With r²SCAN+rVV10, we obtain for AcHI2 (space group No. 160) an energy separation between the two highest valence bands of 0.29 eV.
With r²SCAN+rVV10, we obtain for C13H14ClN5 (space group No. 2) an energy separation between the two highest valence bands of 0.20 eV.
With r2SCAN, we obtain for silver mercury aluminum sulfide (AgHg2AlS4) (space group No. 121) an energy separation between the two highest valence bands of 0.09 eV.
Calculations on francium protactinium selenide (Fr3PaSe4) (space group No. 65) with r²SCAN+rVV10 yield an energy separation between the two highest valence bands of 0.44 eV.
Calculations on C10H7BrClNO (space group No. 2) with r²SCAN+rVV10 yield an energy separation between the two highest valence bands of 0.24 eV.
Calculations on cesium magnesium scandium bromide (CsMgScBr6) (space group No. 149) with r²SCAN+rVV10 yield an energy separation between the two highest valence bands of 0.00 eV.
With r2SCAN, we obtain for Sr2Ag2SeSF2 (space group No. 99) an energy separation between the two highest valence bands of 0.00 eV.
With r²SCAN+rVV10, we obtain for potassium cerium sulfide (K4Ce3S8) (space group No. 166) an energy separation between the two highest valence bands of 0.13 eV.